DFT results

1. bcc W Σ19 (116)[1-10] symmetric tilt grain boundary containing F, solute coverage of one atom per 0.62 nm²: r²SCAN (remark: this method missed its lab check) impurity segregation energy from substitutional solution in bulk tungsten, energetically most favourable site (negative if bound) -3.92 eV